Computed values

1. orthorhombic ordered Cd0.6Zn0.2Hg0.2Se0.2Te0.8 (C222): r²SCAN+D4 (remark: doubtful: it includes the strain energy of another functional's geometry) excess enthalpy over a mechanical mixture of I-4m2 Cd3Hg2SeTe4 and I-4m2 Cd3Zn2SeTe4 -0.449 meV/atom